Q: What does r2SCAN-D4//ωB97X-D3(BJ) give for the gas-phase ion-pair formation e⁻ + V(SMe)4 → V(SMe)3⁺ (rearranged) + SMe⁻ + e⁻ (remark: not checked against measurements)?
A: The thermochemical threshold Eth(0 K) is 8.12 eV.

Task: estimate the ωB97M-V//ωB97X-D3(BJ) result for the gas-phase ion-pair formation e⁻ + NbF5(py) → NbF5⁻ + pyridine⁺ + e⁻ (py: pyridine) (remark: not checked against measurements).
Answer: thermochemical threshold Eth(0 K) 8.48 eV